Formula & Case & Method & Remark & Result \\
\hline
methyl-functionalized amorphous SiO2 (model of SiOCH) with 2.8 Si-CH3/nm² and 1.4 OH/nm² & reaction MeSH → SMe* + H* (by S-H scission, opening one of the surface's Si-O bonds; MeSH = methanethiol), 1.45 nm² slab cell, gas phase at 10 Pa & transition-state theory on HSE06-D3(BJ)//r²SCAN+rVV10 & r2SCAN+rVV10 missed its lab check on sticking probabilities; one patch of a glass that a learned potential made; the product can fall back, so it assumes a further step that takes 1 s; the slab may have a lower form & log10 of the site-normalized net reaction rate in s⁻¹ at 150 °C, with competing channels neglected -10.3; log10 of the site-normalized net reaction rate in s⁻¹ at 250 °C, with competing channels neglected -10.7; log10 of the site-normalized net reaction rate in s⁻¹ at 350 °C, with competing channels neglected -11.1; log10 of the site-normalized net reaction rate in s⁻¹ at 450 °C, with competing channels neglected -11.3 \\
InGaZnO4 quenched into the amorphous state at 270 K ps⁻¹ & O atom (bonded to 2 In and 2 Ga; 3.14 Å from the defect) at interstitial H (charge -1; as a hydroxyl; nearest metals In at 2.6 Å, In at 2.7 Å, Ga at 2.8 Å, In at 2.8 Å and In at 3.0 Å) & r2SCAN & such values missed their lab check; a learned potential made the glass; metals trap two of the electrons, and in HSE06 such forms are almost never as stable as charge +1; includes a lasting rearrangement of the glass & ¹⁷O C_Q 2.07 MHz; EFG asymmetry parameter η 0.40 \\